First-principles data

- the reaction 1/2 [IrCl3]2(g) + 3/4 Si2H6(g) → Ir(s) + 3/2 SiCl2(g) + 9/4 H2(g): ωB97M-V with measured sublimation enthalpies (remark: this method missed its lab check) reaction enthalpy ΔH at T = 298 K -2.85 eV
- reaction Al(CH3CH(CH2)CH3)3(g) + Rh(CH2CHCH2)(CO)2(g) → RhAl(s) + 3 CH3C(CH2)CH3(g) + 1/2 CH3CHCH2(g) + 1/2 CH2CCH2(g) + 2 CO(g) + 3/2 H2(g): CCSD(T) with measured sublimation enthalpies and rev-vdW-DF2's formation energy of the solid reaction enthalpy ΔH at T = 298 K 0.59 eV